Computed values

* Sr6ZrO8 [Fm-3m, cubic]: vdW-DF3-opt2 Hill-averaged Poisson ratio 0.237, polycrystalline longitudinal sound velocity 5.951 km s⁻¹, vt (polycrystal) 3.493 km s⁻¹, ΘD (elastic) 446.2 K
* YLuO3 [Pnma, orthorhombic], +1.5% isotropic strain within the (001) plane: GGA-PBEsol (remark: without LO-TO splitting) highest phonon wavenumber at q = 0 (without LO–TO splitting) 636 1/cm
* CdI2-type nickel(IV) oxide, under +3.6% shear between [1-100] and [0001]: LDA (remark: doubtful: it relaxed to a cell whose proportions differ from the given one's by over 8%) total energy per atom referenced to zero strain 0.479 meV/atom, shear stress 0.416 GPa
* Pd2AgSn2 [P3m1, trigonal]: SCAN+rVV10 average DOS within approximately ±0.2 eV of the Fermi level 0.294 states/eV per atom
* ZrNbCN [P4/mmm]: BEEF-vdW (remark: without LO-TO splitting) highest phonon wavenumber at q = 0 (without LO–TO splitting) 567 1/cm
* InGa3P3As [R3m, rhombohedral], -1% isotropic strain within the (0001) plane: evGW@r2SCAN calculated energy band gap 1.4 eV
* GeSi7C8 [P-4m2, tetragonal]: GGA-PBEsol c13 135.2 GPa, c33 378.8 GPa, c44 234.6 GPa, Hill-averaged Poisson ratio 0.173, empirically estimated Vickers hardness 27.40 GPa, polycrystalline longitudinal sound velocity 11.29 km s⁻¹
* LaFeC [P4/nmm, tetragonal]: BEEF-vdW average DOS within approximately ±0.4 eV of the Fermi level 1.063 states/eV per atom
* Zn3PI3 [Pm, monoclinic], uniaxial strain ε = -1.2% along [100]: r²SCAN (remark: without LO-TO splitting) highest phonon wavenumber at q = 0 (without LO–TO splitting) 381 1/cm
* ErAl2 [P6/mmm]: r²SCAN Voigt–Reuss–Hill shear modulus 68.63 GPa, polycrystalline Young's modulus (Hill) 158.3 GPa, c11 186.3 GPa, c12 33.69 GPa, c13 43.58 GPa, c33 96.89 GPa
* Ag8SF6 [R-3, rhombohedral], +1% isotropic strain within the (10-10) plane: PET-MAD-S 1.6 (machine-learned potential) lowest optical-branch frequency at the BZ center (negative for an imaginary mode) 15.56 1/cm
* VGaF6 [R-3, rhombohedral]: r²SCAN ρ_calc 4.060 g/cm³, mean NN distance 1.896 Å, lattice parameter along the a axis 5.003 Å, lattice parameter c 13.28 Å, mean bond length between the V site and its 6 nearest neighbours 1.939 Å
* Co7Al [Fm-3m, cubic], uniaxial strain ε = +1.5% along [001]: GGA-PBEsol lowest optical-branch frequency at the BZ center (negative for an imaginary mode) 90.89 1/cm
* Sr3PBr3 [Pm-3m, cubic]: SG4 mean atomic volume 33 Å³ per atom
* Ba2MgIn3 [Cm], +0.75% biaxial strain in the (001) plane: GGA-PBEsol average DOS within approximately ±0.2 eV of the Fermi level 0.578 states/eV per atom, total energy per atom referenced to zero strain 0.836 meV/atom, average in-plane stress (tensile positive) 0.518 GPa
* BaIn2Te4 [P4/nbm, tetragonal]: r²SCAN (remark: without LO-TO splitting) highest phonon wavenumber at q = 0 (without LO–TO splitting) 193 1/cm
* Ti2SSeTe2 [P3m1, trigonal], -3.6% equibiaxial strain in (0001), other strain components zero: r2SCAN+rVV10 average DOS within approximately ±0.2 eV of the Fermi level 0.424 states/eV per atom, total energy per atom referenced to zero strain 26.04 meV/atom, average in-plane stress (tensile positive) -5.079 GPa
* Fe2Zn2OTe3 [C222, orthorhombic]: HISS (remark: doubtful: it relaxed to a cell whose proportions differ from the given one's by over 8%) largest atomic spin magnetic moment 3.613 μB
* Sc2FeRu [P4/mmm, tetragonal]: MS0 average DOS within approximately ±0.4 eV of the Fermi level 0.607 states/eV per atom, spin polarization near EF -13.88 %, largest atomic spin magnetic moment 1.040 μB
* AlB4N3P2 [Imm2]: GGA-PBEsol (remark: doubtful) static εr 12
* NbV2Si [Ama2, orthorhombic]: GGA-PBEsol bulk modulus 200 GPa
* GeTiO4 [Cc, monoclinic], -2% isotropic strain within the (100) plane: HSE06 mean atomic volume 21 Å³ per atom
* PdNi2Al [P4/mmm, tetragonal], uniaxial strain ε = -1.5% along [001]: r²SCAN lattice parameter along the a axis 3.642 Å, lattice parameter c 3.667 Å, ρ_calc 8.562 g/cm³, mean NN distance 2.575 Å, shortest Al–X distance (X in the first shell) 2.575 Å, distance from Al to its farthest first-shell neighbor 2.584 Å
* Al2BP3 [P3m1, trigonal], under 3 GPa pressure: r²SCAN (remark: without LO-TO splitting) highest phonon wavenumber at q = 0 (without LO–TO splitting) 726 1/cm
* VFe3 [Pm-3m, cubic], uniaxial strain ∥ [111]: +1%, transverse dimensions constant: PBEsol+DMFT largest lasting magnetic moment of any d shell in the paramagnetic regime 0.996 μB, maximum equal-time d-shell moment 2.057 μB, effective mass enhancement 2.416
* chalcopyrite MgSiAs2 [I-42d]: LDA mean atomic volume 23 Å³ per atom
* Pt3Pd [I4/mmm, tetragonal]: BLYP average DOS within approximately ±0.2 eV of the Fermi level 1.833 states/eV per atom, average band velocity magnitude at EF 3.075 10⁵ m/s
* Sn3MgSe2Te2 [R3m, rhombohedral]: PET-OMat-S (machine-learned potential) c44 15.56 GPa, Hill-averaged Poisson ratio 0.315, polycrystalline longitudinal sound velocity 2.980 km s⁻¹, vt (polycrystal) 1.549 km s⁻¹, ΘD (elastic) 168.0 K
* CoZn2Al6 [P-62m, hexagonal]: HISS calculated energy band gap 0.0 eV
* BaSbAs [P2_1/m, monoclinic]: r2SCAN+SOC (remark: doubtful) average DOS within approximately ±0.2 eV of the Fermi level 0.293 states/eV per atom
* Sn5Ge4Si [I-4, tetragonal]: MACE-MPA-0 (machine-learned potential) mean atomic volume 28 Å³ per atom
* ScHfZr3 [Cm, monoclinic], +2.4% equibiaxial strain in (001), other strain components zero: r²SCAN average DOS within approximately ±0.2 eV of the Fermi level 1.482 states/eV per atom, total energy per atom referenced to zero strain 15.52 meV/atom, average in-plane stress (tensile positive) 4.210 GPa